First-principles data

[GGA-PBE] SbVO4 in I-4m2, (100) surface, 3.9 Å film (remark: doubtful: it includes the strain energy of another functional's geometry): surface energy = -0.29 J/m²
[GGA-PBE] WSiC₂ in No. 186, (11-20) slab, t_film = 7.8 Å: surface energy = 1.91 J/m²
[GGA-PBEsol] ordered PdGe₀.₅Si₀.₅ in No. 31, (100) slab, t_film = 6.9 Å: surface energy = 1.44 J/m²
[r²SCAN] Ta₂O₅ in No. 59, (010) slab, t_film = 19.7 Å: surface energy = 0.82 J/m²
[GGA-PBEsol] InCu₂Sb in No. 187, (11-20) slab, t_film = 12.6 Å (remark: doubtful: it includes the strain energy of another functional's geometry): surface energy = 0.92 J/m²
[MACE-MPA-0 (machine-learned potential)] L10 AuAg in P4/mmm, (101) surface, 9.6 Å film: surface energy = 0.68 J/m²
[PET-OMat-S (machine-learned potential)] CuPt in No. 123, (110) slab, t_film = 5.9 Å: surface energy = 1.80 J/m²
[PBE+D3(BJ)] GaAl₂P₃ in No. 44, (010) slab, t_film = 5.8 Å (remark: doubtful: it includes the strain energy of another functional's geometry): surface energy = 1.24 J/m²
[LDA] ordered Ta₀.₅Nb₀.₅C in No. 123, (110) slab, t_film = 8.9 Å: surface energy = 1.92 J/m²
[PBE+D3] Cd₂ZnTe₃ in No. 119, (100) slab, t_film = 6.9 Å (remark: doubtful: it includes the strain energy of another functional's geometry): surface energy = 0.41 J/m²
[GGA-PBEsol] WZ InP, (11-20) slab, t_film = 6.2 Å: surface energy = 0.67 J/m² [measured: InP (F-43m): surface energy 0.86 J/m² (single crystal, (110) face, indentation bend fracture)]
[PET-OMat-S (machine-learned potential)] ordered NiGe₀.₅Si₀.₅ in No. 4, (100) slab, t_film = 4.7 Å: surface energy = 0.66 J/m²
[GGA-PBEsol] ordered InP₀.₅Sb₀.₅ in No. 160, (11-20) slab, t_film = 6.6 Å: surface energy = 0.51 J/m²
[PW91] rock-salt ZrN in Fm-3m, (001) surface, 9.1 Å film (remark: doubtful: it includes the strain energy of another functional's geometry): surface energy = 1.41 J/m²
[GGA-PBEsol] PdNiGaAl in No. 99, (110) slab, t_film = 8.3 Å: surface energy = 1.36 J/m²
[GGA-PBEsol] ordoñezite (ZnSb₂O₆), (001) slab, t_film = 18.7 Å: surface energy = 2.09 J/m²
[GGA-PBE] NiAs-type VP in P63/mmc, (11-20) surface, 11.0 Å film: surface energy = 1.93 J/m²
[GGA-PBE] YPdGe in F-43m, (110) surface, 11.4 Å film: surface energy = 0.99 J/m²
[GGA-PBEsol] HfN in No. 194, (10-10) slab, t_film = 5.4 Å: surface energy = 2.32 J/m²
[PBE+D3] 2H-GaAs, (11-20) slab, t_film = 8.0 Å (remark: doubtful: it includes the strain energy of another functional's geometry): surface energy = 0.68 J/m² [measured: GaAs (F-43m): surface energy 0.76 J/m² ((110) face, fracture surface energy)]
[BLYP+D3(BJ)] SrCaH4 in Pmc21, (010) surface, 20.8 Å film: surface energy = 1.03 J/m²
[WC] ordered In₀.₈Ga₀.₂Sb in No. 44, (100) slab, t_film = 9.1 Å (remark: doubtful: it includes the strain energy of another functional's geometry): surface energy = 0.46 J/m²
[GGA-PBE] VW in No. 65, (010) slab, t_film = 6.6 Å (remark: doubtful: it includes the strain energy of another functional's geometry): surface energy = 2.95 J/m²
[SCAN] CrB-type ZrNi, (001) slab, t_film = 10.2 Å (remark: doubtful: it includes the strain energy of another functional's geometry): surface energy = 2.10 J/m²
[MACE-MPA-0 (machine-learned potential)] NbNi3 in Pmmn, (100) surface, 8.5 Å film: surface energy = 2.20 J/m²
[RPBE] Zr₂CoP in No. 11, (010) slab, t_film = 7.3 Å (remark: doubtful: it includes the strain energy of another functional's geometry): surface energy = 1.87 J/m²
[GGA-PBEsol] Nb₃Sn in No. 221, (111) slab, t_film = 4.8 Å: surface energy = 1.81 J/m²
[GGA-PBEsol] Ni2InSb in Pmn21, (100) surface, 5.7 Å film: surface energy = 1.29 J/m²
[r²SCAN] zinc-blende TaC, (110) slab, t_film = 8.4 Å (remark: doubtful: it includes the strain energy of another functional's geometry): surface energy = 2.41 J/m² [measured: TaC (phase not stated): mean surface energy 1.29 J/m² (1373 K)]
[GGA-PBE] WGeSi in No. 65, (010) slab, t_film = 12.1 Å: surface energy = 1.74 J/m²
[optB88-vdW] L12 PtCu₃, (111) slab, t_film = 10.8 Å (remark: doubtful: it includes the strain energy of another functional's geometry): surface energy = 1.62 J/m²
[PET-OMAD-S (machine-learned potential)] IrAl₃ in No. 194, (11-20) slab, t_film = 4.3 Å: surface energy = 1.45 J/m²